[r²SCAN ΔSCF on r²SCAN+rVV10 geometries] bare Mo(110) slab, Zn atom (in CH3Zn; bonded to C, and to 3 Mo of the surface) of reacted ZnMe2 (split into CH3Zn (on Mo) and CH3 (on Mo)), 0.89 nm⁻² coverage (remark: its lab check passed, but had no case like this; its calibration, in a metal, may not carry over; other products may be lower): EB(Zn 2p3/2) (EF = 0, calibrated to one experimental line) = 1020.90 eV